RbInP [C2/m], V_In^0 defect, 36-atom simulation cell / DFT (PBEsol) (remark: doubtful) / total magnetization of the cell 0.499 μB / maximum site-projected spin moment 0.126 μB
ZrTiMo2C4 [C2/m] / r²SCAN-L (remark: doubtful: it includes the strain energy of another functional's geometry) / E_f -0.52 eV/atom
Nb3Mo9S6AsSe17 [P31m] / HISS / electronic DOS in a window of about ±0.4 eV centered on the Fermi energy 0.252 states/eV per atom
In2MnZnF6 [Fm-3m] / HSE06 hybrid DFT / calculated maximum gap around the Fermi energy 3.709 eV / calculated highest occupied to lowest unoccupied eigenvalue gap 3.709 eV / maximum site-projected spin moment 4.465 μB
chalcopyrite AgAlTe2, Y_Ag defect, 1/10 substitution / r²SCAN0 (remark: doubtful: the k-mesh, or the interpolation on it, may be too coarse) / calculated maximum gap around the Fermi energy 1.909 eV / total magnetization of the cell 2 μB / maximum site-projected spin moment 0.392 μB [experiment: undoped AgAlTe2 (I-42d): band gap = 2.27 eV]
Ir3Al4 [R-3m], V_Al^0 defect (13-fold site), 28-atom simulation cell / rev-vdW-DF2 / electronic DOS in a window of about ±0.4 eV centered on the Fermi energy 0.428 states/eV per atom
Au2In2SnSb [P-4m2], Pb_Sb defect, 1/4 substitution / r2SCAN meta-GGA / substitution energy E_sub -0.21 eV
Cs2GeCl4Br2 [I4/mmm] / SCAN+rVV10 / effective mass of electrons 0.64 m₀
Sc6Sb5Se [C2/m], V_Sc^0 defect (site 1 of 2), 36-atom simulation cell / HSE06 hybrid DFT / electronic DOS in a window of about ±0.4 eV centered on the Fermi energy 0.148 states/eV per atom
CoNi [P-6m2], (11-20)-oriented surface, 7.4 Å thick layer / BEEF-vdW / E_surf 2.44 J/m2
FeCo7Ni2 [P-1], Ru_Co defect (next to 9 Co, 1 Fe and 2 Ni), 1/21 substitution / SevenNet-l3i5 (machine-learned potential) / substitution energy E_sub 0.44 eV
Mg14YMn [P-6m2], neutral Mg vacancy (next to 10 Mg and 2 Y), 32-atom cell / HSE03 (remark: doubtful: the result may have an error that comes from the set-up or the analysis) / maximum site-projected spin moment 4.540 μB
Ca2WO5 [C2] / HSE06 hybrid DFT / separation of the closest pair of atoms 1.776 Å
Fe6CoGe [P4/mmm], V_Fe^0 defect (site 1 of 3), supercell size: 32 atoms, reference: pure elements / DFT (PBEsol) / formation energy E_f 1.58 eV
low-temperature orthorhombic La2CuO4, Ba_La defect, 1/8 substitution / DFT (PBEsol) / substitution energy E_sub 2.26 eV
tetragonal Pt2Si, Mn_Si defect, 1/8 substitution / r2SCAN meta-GGA / spin polarization near the Fermi level 0.05 % / total magnetization of the cell 4.726 μB / maximum site-projected spin moment 4.028 μB